Calculations on the reaction SiH2Cl2* → SiHCl2* + H* on Si-terminated NbSi2(10-12) precovered with 13.7 Si per nm² (1.53 nm² cell) with harmonic transition-state theory on rev-vdW-DF2 (remark: this method missed its lab check on clean surfaces' barriers; the surface itself rearranges; the layer has a lower arrangement that the search missed) yield a base-10 logarithm of the per-site reverse rate constant in s⁻¹ at 300 °C and unit coverages of 0.2.

With harmonic transition-state theory on RPBE//rev-vdW-DF2, we obtain for the elementary step Si$_3$H$_8$* → SiH$_3$SiH$_2$* + SiH$_3$* on the Si-terminated tetragonal MoSi$_2$(112) slab bearing 4.0 N(CH$_3$)$_2$ species per nm² (1.24 nm² cell) (remark: an adsorbed state may be short-lived; only an estimate, as no saddle converged) a base-10 logarithm of the per-site reverse rate constant in s⁻¹ at 300 °C and unit coverages of -1.8.

Calculations on HCHO(a) → HCO(a) + H(a) on the Mo(110) surface with a preadsorbed oxygen density of 10.7 atoms/nm² (1.12 nm² cell) with harmonic transition-state theory on optB88-vdW//rev-vdW-DF2 (remark: the same calculation in rev-vdW-DF2 missed its lab check on clean surfaces' barriers; the layer rearranges into a lower form than its reference; the layer has a lower arrangement that the search missed) yield a base-10 logarithm of the per-site reverse rate constant in s⁻¹ at 300 °C and unit coverages of 4.4.

Calculations on the reaction Si$_2$H$_6$* + Cl* → SiH$_3$SiH$_2$* + HCl* on Si-terminated TaSi$_2$(10-12) precovered with 9.2 Cl per nm² (1.53 nm² cell) with harmonic transition-state theory on r2SCAN+rVV10//rev-vdW-DF2 (remark: the same calculation in rev-vdW-DF2 missed its lab check on clean surfaces' barriers; the surface itself rearranges; the layer rearranges into a higher form than its reference, and a lower one may exist; the layer has a lower arrangement that the search missed; the barrier may be too high, as the path starts above the reactants' lowest state; may include a further rebuilding of the surface; the layer is metastable) yield a base-10 logarithm of the per-site reverse rate constant in s⁻¹ at 300 °C and unit coverages of -9.3.